According to r2SCAN, LaMg$_{12}$ (I4/mmm) has a lanthanum electric field gradient (V$_{zz}$) of 1.28 ×10²¹ V/m², an electric field gradient asymmetry η at the lanthanum nucleus of 0.00, a magnitude of the La quadrupole coupling constant of 6.40 MHz and a highest-frequency La NQR line of 1.37 MHz.

At the r2SCAN+rVV10 level, C$_6$H$_9$NO$_7$S (P$\bar{1}$) shows a nitrogen electric field gradient (V$_{zz}$) of -2.48 ×10²¹ V/m², an electric field gradient asymmetry η at the nitrogen nucleus of 0.05, a magnitude of the N quadrupole coupling constant of 1.22 MHz, a highest-frequency N NQR line of 0.932 MHz, a sulfur electric field gradient (V$_{zz}$) of -1.66 ×10²¹ V/m² and an electric field gradient asymmetry η at the sulfur nucleus of 0.41.

According to r2SCAN+U+rVV10, CsSrCrCl$_6$ (P312) has a cesium electric field gradient (V$_{zz}$) of -5.07 ×10²¹ V/m², an electric field gradient asymmetry η at the cesium nucleus of 0.00, a magnitude of the Cs quadrupole coupling constant of 0.420 MHz, a highest-frequency Cs NQR line of 0.090 MHz, a strontium electric field gradient (V$_{zz}$) of 4.72 ×10²¹ V/m² and an electric field gradient asymmetry η at the strontium nucleus of 0.00.

At the r2SCAN level, YScNi$_2$ (P4/mmm) shows an yttrium electric field gradient (V$_{zz}$) of -3.70 ×10²¹ V/m², an electric field gradient asymmetry η at the yttrium nucleus of 0.00, a scandium electric field gradient (V$_{zz}$) of 1.56 ×10²¹ V/m², an electric field gradient asymmetry η at the scandium nucleus of 0.00, a magnitude of the Sc quadrupole coupling constant of 8.31 MHz and a highest-frequency Sc NQR line of 1.78 MHz.

According to r2SCAN, LaPd$_5$InP$_2$ (P4/mmm) has a lanthanum electric field gradient (V$_{zz}$) of -4.43 ×10²¹ V/m², an electric field gradient asymmetry η at the lanthanum nucleus of 0.00, a magnitude of the La quadrupole coupling constant of 22.1 MHz, a highest-frequency La NQR line of 4.73 MHz, an indium electric field gradient (V$_{zz}$) of 0.47 ×10²¹ V/m² and an electric field gradient asymmetry η at the indium nucleus of 0.00.

According to r2SCAN+rVV10, Cs$_2$RbTlO$_3$ (C2/m) has a rubidium electric field gradient (V$_{zz}$) of -5.75 ×10²¹ V/m², an electric field gradient asymmetry η at the rubidium nucleus of 0.31, a magnitude of the Rb quadrupole coupling constant of 18.6 MHz, a highest-frequency Rb NQR line of 9.44 MHz, a thallium electric field gradient (V$_{zz}$) of 32.2 ×10²¹ V/m² and an electric field gradient asymmetry η at the thallium nucleus of 0.33.

At the r2SCAN+rVV10 level, In$_3$I$_2$Cl (I4/mmm) shows an iodine electric field gradient (V$_{zz}$) of 0.67 ×10²¹ V/m², an electric field gradient asymmetry η at the iodine nucleus of 0.00, a magnitude of the I quadrupole coupling constant of 11.2 MHz, a highest-frequency I NQR line of 3.36 MHz, a chlorine electric field gradient (V$_{zz}$) of 0.066 ×10²¹ V/m² and an electric field gradient asymmetry η at the chlorine nucleus of 0.00.

According to r2SCAN, KH2F3 (C2/c) has a potassium electric field gradient (V$_{zz}$) of 1.80 ×10²¹ V/m², an electric field gradient asymmetry η at the potassium nucleus of 0.48, a magnitude of the K quadrupole coupling constant of 2.63 MHz, a highest-frequency K NQR line of 1.36 MHz, a hydrogen electric field gradient (V$_{zz}$) of 1.63 ×10²¹ V/m² and an electric field gradient asymmetry η at the hydrogen nucleus of 0.06.

According to r2SCAN+rVV10, MnSbSe$_4$ (C2/m) has a manganese electric field gradient (V$_{zz}$) of 1.01 ×10²¹ V/m², an electric field gradient asymmetry η at the manganese nucleus of 0.98, a magnitude of the Mn quadrupole coupling constant of 8.10 MHz, a highest-frequency Mn NQR line of 2.15 MHz, an antimony electric field gradient (V$_{zz}$) of 1.91 ×10²¹ V/m² and an electric field gradient asymmetry η at the antimony nucleus of 0.03.

According to r2SCAN, Li$_2$Ba$_6$Pb$_3$(P$_4$O$_{13}$)$_2$(P$_2$O$_7$)$_2$ (P$\bar{1}$) has a lithium electric field gradient (V$_{zz}$) of 0.147 ×10²¹ V/m², an electric field gradient asymmetry η at the lithium nucleus of 0.54, a magnitude of the Li quadrupole coupling constant of 0.142 MHz and a highest-frequency Li NQR line of 0.074 MHz.

According to r2SCAN+rVV10, Tl$_2$BeI$_4$ (P2$_1$) has a beryllium electric field gradient (V$_{zz}$) of 0.028 ×10²¹ V/m², an electric field gradient asymmetry η at the beryllium nucleus of 0.55, a magnitude of the Be quadrupole coupling constant of 0.036 MHz and a highest-frequency Be NQR line of 0.019 MHz.

According to r2SCAN, Ca$_2$MgPt$_2$ (Immm) has a calcium electric field gradient (V$_{zz}$) of -2.40 ×10²¹ V/m², an electric field gradient asymmetry η at the calcium nucleus of 0.73, a magnitude of the Ca quadrupole coupling constant of 2.37 MHz, a highest-frequency Ca NQR line of 0.480 MHz, a magnesium electric field gradient (V$_{zz}$) of 2.91 ×10²¹ V/m² and an electric field gradient asymmetry η at the magnesium nucleus of 0.77.